CO$_{2}$/NiAl(100) (Al-terminated)
functional: rev-vdW-DF2
remark: this method missed its lab check on binding energies
ΔG$_{ads}$ (harmonic approximation, 200 °C, 10 Pa): -0.93 eV
ΔG$_{ads}$ (harmonic approximation, 300 °C, 10 Pa): -0.68 eV
ΔG$_{ads}$ (harmonic approximation, 400 °C, 10 Pa): -0.43 eV

PF$_{3}$ adsorbed on the Rh(100) surface
functional: optB88-vdW//rev-vdW-DF2
remark: the same calculation in rev-vdW-DF2 missed its lab check on binding energies
ΔG$_{ads}$ (harmonic approximation, 200 °C, 10 Pa): -0.59 eV
ΔG$_{ads}$ (harmonic approximation, 300 °C, 10 Pa): -0.34 eV
ΔG$_{ads}$ (harmonic approximation, 400 °C, 10 Pa): -0.10 eV

adsorbed cyclo[CH$_{2}$CH$_{2}$CH$_{2}$CH$_{2}$CH$_{2}$] on θ-phase CuAl$_{2}$(101) with Al/Cu termination
functional: rev-vdW-DF2
remark: this method missed its lab check on binding energies
ΔG$_{ads}$ (harmonic approximation, 200 °C, 10 Pa): 0.75 eV
ΔG$_{ads}$ (harmonic approximation, 300 °C, 10 Pa): 0.97 eV
ΔG$_{ads}$ (harmonic approximation, 400 °C, 10 Pa): 1.19 eV

Al(CH3)F2 adsorbed on Al/Ru-terminated RuAl(110)
functional: RPBE//rev-vdW-DF2
remark: the same calculation in rev-vdW-DF2 missed its lab check on binding energies
ΔG$_{ads}$ (harmonic approximation, 200 °C, 10 Pa): 0.53 eV
ΔG$_{ads}$ (harmonic approximation, 300 °C, 10 Pa): 0.80 eV
ΔG$_{ads}$ (harmonic approximation, 400 °C, 10 Pa): 1.07 eV

CH3I adsorbed on Al-terminated Ni2Al3(10-11)
functional: r2SCAN+rVV10//rev-vdW-DF2
remark: the same calculation in rev-vdW-DF2 missed its lab check on binding energies
ΔG$_{ads}$ (harmonic approximation, 200 °C, 10 Pa): 0.41 eV
ΔG$_{ads}$ (harmonic approximation, 300 °C, 10 Pa): 0.62 eV
ΔG$_{ads}$ (harmonic approximation, 400 °C, 10 Pa): 0.83 eV